1. Ag₂GeS₃ (P1, No. 1): SOGGA DOS near EF (about ±0.4 eV) 0.394 states/eV per atom
2. CoPtNi3Al3 (P4mm): MACE-MPA-0 (machine-learned potential) (remark: without LO-TO splitting) highest optical phonon frequency at Γ 341 cm⁻¹
3. IrCoNiSi₆ (Imm2, No. 44): MACE-MPA-0 (machine-learned potential) shear modulus (VRH average) 45.35 GPa, Hill-averaged Young's modulus 125.0 GPa, Poisson's ratio (Voigt–Reuss–Hill average) 0.378, polycrystalline longitudinal sound velocity 6.044 km/s, polycrystalline transverse sound velocity 2.678 km/s, elastic Debye temperature θD 373.7 K
4. NaSrHfNbO₆ (P4/nmm, No. 129): SCAN (remark: doubtful: it includes the strain energy of another functional's geometry) ΔE relative to the F-43m configuration 19.58 meV/atom
5. Mo₂Co₅Ni (Amm2, No. 38): PBEsol net magnetic moment μ 0.11 Bohr magnetons per atom
6. Ti2MnPt2CuAl2 (P-4m2): rev-vdW-DF2 DOS near EF (about ±0.2 eV) 0.485 states/eV per atom
7. Ti₃Ta₂NbGe₄ (Amm2, No. 38), -2% biaxial strain in the (001) plane: r2SCAN DOS near EF (about ±0.2 eV) 0.312 states/eV per atom, strain energy Es 13.33 meV/atom, ⟨σ∥⟩ (tension positive) -6.698 GPa
8. Cs₃Rb₂CuSbP (R3m, No. 160): PBEsol electron effective mass 0.21 m_e
9. Mo₃WTe₈ (Imm2, No. 44), -2.4% uniaxial strain along [100], other dimensions held: r2SCAN+rVV10 nearest-neighbor distance averaged over all atoms 2.711 Å, shortest center-to-vertex distance in the W coordination polyhedron 2.713 Å, first-shell W bond distance (max.) 2.725 Å
10. GdGa₂Sb (P4/mmm, No. 123): PBEsol formation energy -0.58 eV per atom
11. C₂₄H₁₂B₂N₄S₄ (P-1, No. 2), at 1 GPa: rVV10 calculated energy band gap 0.56 eV
12. RhGeS (P2₁/c, No. 14), on the lattice of RhSnS: PBEsol (remark: doubtful: the gap is so narrow that the bands may be crossed or inverted) calculated direct band gap 0.372 eV